## (C2H6)(CH4)(HCl)2(PCl2F) in #1, (110) facet
r2SCAN+rVV10 results
γ_surf: 0.08 J m⁻²

## La4As3(100) surface in #220
r2SCAN+rVV10 results
γ_surf: 1.13 J m⁻²

## PtHg2 in P-3m1, (10-10) surface
r2SCAN+rVV10 results
γ_surf: 0.36 J m⁻²

## Li3MgGeP3(100) surface in #8
r2SCAN meta-GGA results
remark: may be polar
γ_surf: 0.60 J m⁻²

## HgZn2Te3 in Imm2, (310) surface
r2SCAN meta-GGA results
γ_surf: 0.32 J m⁻²

## Ta5W4B2(111) surface in #127
r2SCAN meta-GGA results
γ_surf: 3.29 J m⁻²

## TlIn3P4(331) surface in #215
r2SCAN+rVV10 results
remark: may be polar
γ_surf: 0.89 J m⁻²

## Ti3Cu(210) surface in #223
DFT (PBEsol) results
γ_surf: 2.29 J m⁻²

## Ba3MgAu3(201) surface in #12
r2SCAN meta-GGA results
γ_surf: 0.52 J m⁻²

## Pd3Pb2S2(001) surface in #59
r2SCAN meta-GGA results
γ_surf: 0.37 J m⁻²

## KMo4O6 in P4/mbm, (210) surface
r2SCAN meta-GGA results
γ_surf: 1.15 J m⁻²

## Nb3W(013) surface in #71
r2SCAN meta-GGA results
γ_surf: 2.81 J m⁻²